Task: estimate the r2SCAN with a full core hole result for an O atom (of a hydroxyl; neighbours Ga at 1.89 Å (which has 4 O), In at 2.17 Å (5 O); H at 0.977 Å; 0.98 Å from the defect) at interstitial H (charge +1; as a hydroxyl; nearest metals Ga at 2.5 Å, Ga at 2.7 Å, In at 2.8 Å, Ga at 3.3 Å and Ga at 3.9 Å) in InGaZnO4 in a low-density amorphous state at 4.75 g/cm³ (broadening width 1 eV, energies corrected to reproduce the experimental peak in ZnO) (remark: such values missed their lab check; a learned potential made the glass; includes a lasting rearrangement of the glass).
Answer: O K-edge XANES onset energy at σ = 0.25 Mb 533.33 eV, absorption-weighted mean photon energy ⟨E⟩ at the O K edge from 528 to 548 eV 539.51 eV, position of the 1st of 3 absorption peaks at the O K edge 536.8 eV, O K-edge XAS peak position (peak 2 of 3) 539.0 eV and E_peak (O K-edge absorption, peak 3 of 3) 546.6 eV